First-principles data

* La2CuAu2 (C2/m): DFT-r2SCAN mean Bader charge (La) 1.52 e, mean Bader charge (Cu) -0.39 e, mean Bader charge (Au) -1.32 e
* anatase (TiO2): DFT-r2SCAN bulk modulus 199 GPa [lab value: bulk modulus 179 GPa (anatase, K' refined as 4.5, high-pressure X-ray diffraction)]
* Ba2SrZn (P4mm): DFT-r2SCAN electrons per atom (filled shells, Ba 5p) 6.0, band centre from the Fermi level (filled shells, Ba 5p) -14.59 eV, electrons per atom (filled shells, Zn 3d) 10, band centre from the Fermi level (filled shells, Zn 3d) -7.15 eV
* Ni8Pt2Ge (C2/m): DFT-r2SCAN states at the Fermi level 1.00 per eV per atom
* C13H10Cl2O3 (P-1): r2SCAN + spin-orbit coupling valence spin splitting 0.00 meV, valence spin splitting coefficient α 0.00 eV Å, conduction spin splitting 0.00 meV, conduction spin splitting coefficient α 0.00 eV Å
* Sr2Pd4CuP3 (P-4m2): DFT-r2SCAN shear modulus 32.8 GPa, Young's modulus 89.3 GPa, Poisson ratio 0.36, density 7.00 g/cm³, hydrostatic bulk modulus 107 GPa, universal anisotropy index 0.45
* TiTaMoRh (F-43m): DFT-r2SCAN bulk modulus 228 GPa
* Fr2PdCl5 (P4/mmm): r2SCAN+rVV10 shifted to the HSE06 gap refractive index at 589 nm (across c) 1.93, refractive index at 589 nm (along c) 0.53
* PHS2 (Pna21): r2SCAN+rVV10 shifted to the HSE06 gap refractive index at long wavelengths 2.27, electronic permittivity 5.15, refractive index at 589 nm 2.38, birefringence at long wavelengths 0.222, birefringence at 589 nm 0.260, Abbe number 16
* Cu2AuZnAl (P2_1/m): DFT-r2SCAN states at Fermi level with spin-orbit coupling 0.30 per eV per atom
* C10H16Cl2Si2 (P2_1/c): r2SCAN+rVV10 electron density of states mass 15 m_e, effective density of conduction states at 300 K 1.5e+21 per cm³, distance to the next conduction band 0.00 eV, hole mass 5.8 m_e, hole density of states mass 4.4 m_e, effective density of valence states at 300 K 2.3e+20 per cm³
* TiTaSbO6 (P-31c): DFT-r2SCAN field gradient Vzz (O) 4.40 ×10²¹ V/m², field gradient's asymmetry (O) 0.34, quadrupole coupling size (O) 2.72 MHz, highest NQR line (O) 0.799 MHz